formula  system  functional  remark  O-N bond length [Å]  highest harmonic wavenumber of the defect's atoms, with the host held [cm-1]  Bader charge of that O [e]  Bader charge of that N [e]
N-doped amorphous In-Ga-O (one N_O, In:Ga = 2:1)  charge +1, as N bonded to an O, with O bonded to Ga at 1.94 Å, In at 2.18 Å, and N bonded to In at 2.12 Å, In at 2.18 Å, In at 2.19 Å  r²SCAN  a learned potential made the glass  1.498  843  -0.92  -0.88
nitrogen incorporated in place of oxygen in a low-density amorphous InGaZnO4 network (mass density 4.75 g/cm³)  charge +1, as N bonded to an O, with O bonded to Ga at 1.92 Å, In at 2.39 Å, and N bonded to Ga at 1.98 Å, Zn at 2.05 Å, In at 2.14 Å  r²SCAN  a learned potential made the glass  1.553  715  -0.92  -0.89